DFT results

* defect chalcopyrite zinc thiogallate, (1 0 0) slab: band alignment in G0W0 (on r2SCAN's bands) G0W0 ionization potential 8.38 eV, one-shot GW electron affinity at the most stable facet 4.34 eV
* GaCdTlS$_4$ in I$\bar{4}$, No. 82, (1 0 0) slab: band alignment in G0W0 (on r2SCAN's bands) G0W0 ionization potential 8.11 eV, one-shot GW electron affinity at the most stable facet 5.63 eV
* Li2PbCl6 in P-31m, (0001) surface: band alignment in G0W0 (on r2SCAN's bands) G0W0 ionization potential 9.81 eV, one-shot GW electron affinity at the most stable facet 6.03 eV
* PbCd2TiO6 in R3, (0001) surface: band alignment in G0W0 (on r2SCAN's bands) G0W0 ionization potential 6.99 eV, one-shot GW electron affinity at the most stable facet 4.50 eV
* BaGeTeO$_6$ in P312, No. 149, (11$\bar{2}$2) slab: band alignment in G0W0 (on r2SCAN's bands) G0W0 ionization potential 8.67 eV, one-shot GW electron affinity at the most stable facet 2.68 eV
* SnLi$_2$PoO$_6$ in Pnn2, No. 34, (0 1 0) slab: band alignment in G0W0 (on r2SCAN's bands) G0W0 ionization potential 9.40 eV, one-shot GW electron affinity at the most stable facet 6.18 eV
* Cd$_2$HgF$_6$ in Immm, No. 71, (1 0 1) slab: band alignment in G0W0 (on r2SCAN's bands) G0W0 ionization potential 9.89 eV, one-shot GW electron affinity at the most stable facet 4.85 eV
* CsAs$_4$O$_6$Cl in P6/mmm, No. 191, (0001) slab: band alignment in G0W0 (on r2SCAN's bands) G0W0 ionization potential 8.00 eV, one-shot GW electron affinity at the most stable facet 2.31 eV
* SnInF$_3$ in R$\bar{3}$, No. 148, (01$\bar{1}$2) slab, against: Si: band alignment in G0W0 (on r2SCAN's bands) G0W0 ionization potential 6.87 eV, E$_{vac}$ − E$_{CBM}$ (G_0W_0) 2.36 eV, G₀W₀ quasiparticle conduction-band discontinuity at the lowest-energy face with respect to Si 2.26 eV, G0W0 hole injection barrier from silicon at the most stable surface 0.93 eV, minimum band offset relative to Si (G0W0) 0.93 eV
* thallium(III) phosphate in Cmcm, No. 63, (1 1 2) slab: band alignment in G0W0 (on r2SCAN's bands) G0W0 ionization potential 9.23 eV, one-shot GW electron affinity at the most stable facet 6.01 eV
* K2HgO2 in I4/mmm, (110) surface: band alignment in G0W0 (on r2SCAN's bands) G0W0 ionization potential 5.62 eV, one-shot GW electron affinity at the most stable facet 1.40 eV
* GaTlF$_6$ in R$\bar{3}$, No. 148, (11$\bar{2}$6) slab: band alignment in G0W0 (on r2SCAN's bands) G0W0 ionization potential 12.08 eV, one-shot GW electron affinity at the most stable facet 5.56 eV
* TaS$_2$Cl$_2$ in P$\bar{1}$, No. 2, (0 0 1) slab: band alignment in G0W0 (on r2SCAN's bands) G0W0 ionization potential 6.35 eV, one-shot GW electron affinity at the most stable facet 3.38 eV
* thallium tetrafluoroborate in Pnma, No. 62, (0 0 1) slab: band alignment in G0W0 (on r2SCAN's bands) G0W0 ionization potential 10.35 eV, one-shot GW electron affinity at the most stable facet 1.00 eV
* lanthanum silver oxysulfide in P4/nmm, No. 129, (1 0 2) slab: band alignment in G0W0 (on r2SCAN's bands) G0W0 ionization potential 5.59 eV, one-shot GW electron affinity at the most stable facet 3.07 eV
* CdLi$_2$Cl$_4$ in R$\bar{3}$m, No. 166, (0001) slab: band alignment in G0W0 (on r2SCAN's bands) G0W0 ionization potential 9.74 eV, one-shot GW electron affinity at the most stable facet 4.00 eV
* SnInF$_7$ in P2$_1$, No. 4, (0 0 1) slab: band alignment in G0W0 (on r2SCAN's bands) G0W0 ionization potential 13.97 eV, one-shot GW electron affinity at the most stable facet 6.38 eV
* BeZnPoTe in Pmn21, (010) surface: band alignment in G0W0 (on r2SCAN's bands) G0W0 ionization potential 5.38 eV, one-shot GW electron affinity at the most stable facet 3.20 eV
* SnLi$_2$TeO$_6$ in Pnn2, No. 34, (0 1 0) slab: band alignment in G0W0 (on r2SCAN's bands) G0W0 ionization potential 9.74 eV, one-shot GW electron affinity at the most stable facet 4.62 eV
* TiZnAg$_2$O$_4$ in C2/m, No. 12, (1 1 1) slab: band alignment in G0W0 (on r2SCAN's bands) G0W0 ionization potential 6.25 eV, one-shot GW electron affinity at the most stable facet 3.85 eV
* ZnBa$_2$TeO$_6$ in Fm$\bar{3}$m, No. 225, (1 1 0) slab: band alignment in G0W0 (on r2SCAN's bands) G0W0 ionization potential 7.87 eV, one-shot GW electron affinity at the most stable facet 4.67 eV
* NbO2Br in P21/m, (001) surface: band alignment in G0W0 (on r2SCAN's bands) G0W0 ionization potential 8.58 eV, one-shot GW electron affinity at the most stable facet 5.18 eV
* B3 zinc oxide, (1 1 0) slab: band alignment in G0W0 (on r2SCAN's bands) G0W0 ionization potential 7.48 eV, one-shot GW electron affinity at the most stable facet 4.72 eV; vs lab value: ZnO (P63mc): ionisation energy 7.82 eV (photoemission threshold); ZnO (wurtzite, P63mc): electron affinity 4.35 eV
* indium oxybromide in P4/nmm, No. 129, (0 0 1) slab: band alignment in G0W0 (on r2SCAN's bands) G0W0 ionization potential 8.92 eV, one-shot GW electron affinity at the most stable facet 5.59 eV